When n-type carriers in sodium triniobate (space group Ibam) is calculated with HSE06 + SOC, the absolute Seebeck coefficient S(T = 900 K) at doping level N = 1e+18 cm⁻³ is -717 μV K⁻¹, the absolute Seebeck coefficient S(T = 900 K) at doping level N = 1e+19 cm⁻³ is -519 μV K⁻¹, the absolute Seebeck coefficient S(T = 900 K) at doping level N = 1e+20 cm⁻³ is -321 μV K⁻¹ and the absolute Seebeck coefficient S(T = 900 K) at doping level N = 1e+21 cm⁻³ is -131 μV K⁻¹. We ran HSE06 + SOC on electrons in NbO(PO4) (space group Pna21) and found that its absolute Seebeck coefficient S(T = 900 K) at doping level N = 1e+18 cm⁻³ is -736 μV K⁻¹, its absolute Seebeck coefficient S(T = 900 K) at doping level N = 1e+19 cm⁻³ is -538 μV K⁻¹, its absolute Seebeck coefficient S(T = 900 K) at doping level N = 1e+20 cm⁻³ is -338 μV K⁻¹ and its absolute Seebeck coefficient S(T = 900 K) at doping level N = 1e+21 cm⁻³ is -130 μV K⁻¹. When n-type carriers in C₁₂H₈FeN₁₀ (space group C2/m) is calculated with r2SCAN + SOC (remark: The undoped crystal's own electrons and holes change the coefficient by 10 μV/K or more up to 10¹⁸ per cm³ at 900 K, and the second set's often at heavier doping and lower temperature too. Those values hang on the gap, and on giving electrons and holes the same relaxation time. r2SCAN usually makes a gap too narrow. HSE06 gives these bands a gap of 2.90 eV; The electrons are so heavy that they may hop rather than move in bands, which the calculation assumes), the absolute Seebeck coefficient S(T = 900 K) at doping level N = 1e+18 cm⁻³ is -737 μV K⁻¹, the absolute Seebeck coefficient S(T = 900 K) at doping level N = 1e+19 cm⁻³ is -562 μV K⁻¹, the absolute Seebeck coefficient S(T = 900 K) at doping level N = 1e+20 cm⁻³ is -364 μV K⁻¹ and the absolute Seebeck coefficient S(T = 900 K) at doping level N = 1e+21 cm⁻³ is -158 μV K⁻¹. We ran HSE06 + SOC on valence-band holes in KBiP₂S₆ (space group P2₁) and found that its absolute Seebeck coefficient S(T = 900 K) at doping level N = 1e+18 cm⁻³ is 760 μV K⁻¹, its absolute Seebeck coefficient S(T = 900 K) at doping level N = 1e+19 cm⁻³ is 562 μV K⁻¹, its absolute Seebeck coefficient S(T = 900 K) at doping level N = 1e+20 cm⁻³ is 364 μV K⁻¹ and its absolute Seebeck coefficient S(T = 900 K) at doping level N = 1e+21 cm⁻³ is 172 μV K⁻¹.